r2SCAN meta-GGA run on In4GaAsN4 in Cm, no. 8 finished: average DOS within approximately ±0.4 eV of the Fermi level = 0.075 states/eV per atom, ω_max(Γ) of the simulation cell = 599.4 cm-1, GaIn4N5–GaIn4As5 mixing energy (Imm2 endmembers as reference) = 111.6 meV/atom
DFT (PBEsol) run on Ga7MgSr2 in C222, no. 21 finished: average DOS within approximately ±0.4 eV of the Fermi level = 0.290 states/eV per atom, G_VRH = 32.13 GPa, E_VRH = 80.25 GPa, ω_max(Γ) of the simulation cell = 266.1 cm-1, Hill-averaged Poisson ratio = 0.249, polycrystalline longitudinal elastic wave velocity v_l = 4.205 km/s
HSE06 hybrid DFT run on Ru2N in Pnnm, no. 58 finished: average DOS within approximately ±0.4 eV of the Fermi level = 0.605 states/eV per atom, ω_max(Γ) of the simulation cell = 624.7 cm-1
DFT-LDA run on Fe2YSiGe in I4mm, no. 107 finished: average DOS within approximately ±0.4 eV of the Fermi level = 0.946 states/eV per atom
r2SCAN meta-GGA run on Ti2Ge in Fmmm, no. 69 finished: average DOS within approximately ±0.4 eV of the Fermi level = 0.932 states/eV per atom, ω_max(Γ) of the simulation cell = 354.0 cm-1
r2SCAN+rVV10 run on Al8CuAgW2 in P312, no. 149 finished: average DOS within approximately ±0.4 eV of the Fermi level = 0.482 states/eV per atom
HSE06 hybrid DFT run on LaY3O in P4/mmm finished: average DOS within approximately ±0.4 eV of the Fermi level = 0.944 states/eV per atom, G_VRH = 31.93 GPa, E_VRH = 80.57 GPa, ω_max(Γ) of the simulation cell = 272.7 cm-1, Hill-averaged Poisson ratio = 0.262, polycrystalline longitudinal elastic wave velocity v_l = 4.262 km/s
HSE06 hybrid DFT run on Ni6YP4 in P-6m2, no. 187 finished: average DOS within approximately ±0.4 eV of the Fermi level = 0.296 states/eV per atom